Calculated properties

Calculations on double perovskite La2CoPtO6 with r2SCAN yield a net spin moment of 0.30 μB/atom.
With PBEsol, we obtain for a film with its surfaces parallel to the (010) planes of Co2Pt2NiAl (with a thickness of about 7 Å, orientation given in the ordered crystal's own axes) a net spin moment of 0.67 μB/atom.
With HSE06, we obtain for Sc2In2GaN5 (space group C2/m, no. 12) (remark: doubtful: it includes the strain energy of another functional's geometry) an E_f of -0.69 eV per atom.
Calculations on a (110) slab of HfTi2C3 (space group I4/mmm, no. 139) (13.3 Å thick layer) with BEEF-vdW yield a D(E) averaged from about 0.2 eV below to about 0.2 eV above EF of 0.153 states/eV per atom.
With vdW-DF-cx, we obtain for La(Ba) in Ba3SrAs (space group R-3m, no. 166) (on 1 of 21 sublattice sites) a D(E) averaged from about 0.4 eV below to about 0.4 eV above EF of 1.044 states/eV per atom.
Calculations on Zr5AlSn3 (space group P6_3/mcm, no. 193) with LDA yield a D(E) averaged from about 0.4 eV below to about 0.4 eV above EF of 0.676 states/eV per atom.
With HSE06, we obtain for neutral In(Cu) in Cu3In7 (space group Im-3m, no. 229) (40-atom supercell) a D(E) averaged from about 0.4 eV below to about 0.4 eV above EF of 0.336 states/eV per atom.
With PET-OMat-S (machine-learned potential), we obtain for the (110) surface of MgZnTe2 (space group I-42d) (20.0 Å film) a surface energy γ of 0.27 J m-2.
With LDA, we obtain for Au substituting for Ag in TaCo4Ag (space group F-43m) (1 in 4) (remark: doubtful: it includes the strain energy of another functional's geometry) a substitution energy E_sub of -0.57 eV.
Calculations on In(Hg) in HgSbTeI (space group Cm, no. 8) (on 1 of 6 sublattice sites) with r2SCAN yield an a-axis length of 12.29 Å, a b of 4.443 Å, a lattice constant c of 5.317 Å, an average distance from the impurity site to the 2 nearest atoms of 2.836 Å and a relative change in volume per atom of -1.065 %.
With r²SCAN+rVV10, we obtain for a (101) slab of Cr8Rh (space group I4/mmm, no. 139) (5.4 Å thick layer) a theoretical band gap of 0.00 eV.
Calculations on Ag(Pt) in CoPtNiAl3 (space group P4/mmm, no. 123) (on 1 of 8 sublattice sites) with PET-OMAD-S (machine-learned potential) yield a substitution energy E_sub of 1.66 eV.
With r2SCAN, we obtain for a film with its surfaces parallel to the (100) planes of TiIrAl2 (~8 Å thick, outermost Al replaced by Ge) a D(E) averaged from about 0.2 eV below to about 0.2 eV above EF of 0.600 states/eV per atom.
Calculations on an atomically thin sheet of WMoSSe3 (space group P2_1/m, no. 11) (thickness 1 layer) with HSE06 yield a theoretical band gap of 2.04 eV.
With r2SCAN, we obtain for a (100) slab of Sr2Ti2AsSbOF2 (space group I4mm, no. 107) (4.0 Å thick layer) a mean NN distance of 2.335 Å, a distance between the top and bottom atomic planes of the slab of 5.208 Å and a smallest interatomic separation of 2.063 Å.
With DD-RSH-CAM, we obtain for Ba2SrB2O6 (space group C2/m) a theoretical maximum gap around the Fermi energy of 7.321 eV and a theoretical energy separation between the highest filled and lowest empty states of 7.321 eV.
With PBEsol, we obtain for La4AgPdNi6As8 (space group I-42m, no. 121) an energy of mixing ΔE_mix (reference states: La2PdNi3As4 and La2AgNi3As4, both in space group P-4m2) of 0.340 meV/atom.
With PBEsol, we obtain for neutral V(Y) in Y6In2CO (space group Fm-3m, no. 225) (30-atom supercell) a D(E) averaged from about 0.4 eV below to about 0.4 eV above EF of 0.385 states/eV per atom.
Calculations on Te substituting for Sb in Ga4P3Sb (space group P1) (1 in 4) with HSE06 yield a theoretical maximum gap around the Fermi energy of 1.165 eV and a theoretical energy separation between the highest filled and lowest empty states of 0.000 eV.
With PBEsol+D3(BJ), we obtain for the (10-10) surface of GaAl2As3 (space group P63mc) (10.4 Å film) (remark: doubtful: it includes the strain energy of another functional's geometry) a surface energy γ of 0.97 J m-2.
Calculations on Si(Al) (site 3 of 3) in GaAl6N7 (space group Imm2, no. 44) (8.33% Si doping) with r2SCAN yield an a-axis length of 3.093 Å, a b of 21.65 Å, a lattice constant c of 4.373 Å, an average distance from the impurity site to the 4 nearest atoms of 1.779 Å and a relative change in volume per atom of -0.879 %.
Calculations on La3IrNi2Sn3 (space group P-62m, no. 189) with r2SCAN yield a D(E) averaged from about 0.2 eV below to about 0.2 eV above EF of 0.410 states/eV per atom.
Calculations on V4W3Cr (space group P4/mmm, no. 123) with LDA yield a D(E) averaged from about 0.4 eV below to about 0.4 eV above EF of 0.916 states/eV per atom.
With r2SCAN, we obtain for ScPd4As2 (space group P42/mnm) a D(E) averaged from about 0.4 eV below to about 0.4 eV above EF of 0.533 states/eV per atom.
Calculations on In2MnHf2S6 (space group C2/m) with AM05 yield a largest on-site spin moment of 4.207 Bohr magnetons.
With MACE-MPA-0 (machine-learned potential), we obtain for neutral V(Ti) in Ti2InGa (space group P4/mmm, no. 123) (32-atom supercell, referenced to the pure elements) a defect formation enthalpy ΔHf of 1.44 eV.
Calculations on a (010) slab of BaSrGe2 (space group Pmc2_1, no. 26) (6.3 Å thick layer) with r2SCAN yield a WF of 2.17 eV.
Calculations on a (100) slab of Pd2InSb (space group P2_1/c, no. 14) (7.9 Å thick layer) with vdW-DF3-opt1 yield a WF of 4.51 eV.
With MS1, we obtain for neutral V(Ni) (next to 4 Fe, 4 Ni, 2 Pd and 2 Pt) in Fe3Pt4PdNi4 (space group Pm, no. 6) (24-atom supercell, referenced to the pure elements) (remark: doubtful: it includes the strain energy of another functional's geometry) a defect formation enthalpy ΔHf of 1.63 eV.
Calculations on Ti3MoCo2Si2Ge (space group Pm, no. 6) with PBEsol yield a D(E) averaged from about 0.4 eV below to about 0.4 eV above EF of 0.572 states/eV per atom.
With HSE06, we obtain for LuAlB2O6 (space group R-3, no. 148) an a-axis length of 4.670 Å and a lattice constant c of 15.11 Å.
Calculations on a neutral Bi vacancy (next to 2 Bi and 10 In) in In13Bi3 (space group Amm2) (32-atom cell) with LDA yield a D(E) averaged from about 0.4 eV below to about 0.4 eV above EF of 0.465 states/eV per atom.